[DFT (PBEsol)] YCu₄In (F4̄3m, No. 216): bulk modulus B_0 = 118 GPa
[DFT-LDA] YNiP₂ (I4̄m2, No. 119): V/N = 16 A^3/atom
[MACE-MPA-0 (machine-learned potential)] Cu₂ZnSiSeSTe₂ (Cm, No. 8) (remark: without LO-TO splitting): highest phonon wavenumber at q = 0 (without LO–TO splitting) = 377 cm⁻¹
[PET-OMat-S (machine-learned potential)] GaGeO3 (P-31m): VRH shear modulus G = 48.53 GPa, VRH-averaged elastic modulus E = 127.1 GPa, second-order elastic constant C11 = 258.3 GPa, second-order elastic constant C12 = 89.40 GPa, second-order elastic constant C13 = 54.17 GPa, second-order elastic constant C33 = 144.5 GPa
[r2SCAN0] ordered Cd₀.₅Hg₀.₅S₀.₅Te₀.₅ (Pmm2, No. 25): calculated band-gap energy = 1.5 eV
[r2SCAN meta-GGA] BeZn2O3 (Cmc21): V/N = 10 A^3/atom
[PET-OMAD-S (machine-learned potential)] SrYAgSe₃ (Cmcm, No. 63): VRH shear modulus G = 13.60 GPa, VRH-averaged elastic modulus E = 37.23 GPa, polycrystalline Poisson's ratio ν (Hill average) = 0.369, v_L (polycrystal) = 3.338 km/s, transverse sound velocity v_t of the polycrystalline aggregate = 1.523 km/s, θ_D^el = 175.7 K
[AK13] CaCdF4 (I41/amd): calculated band-gap energy = 6.5 eV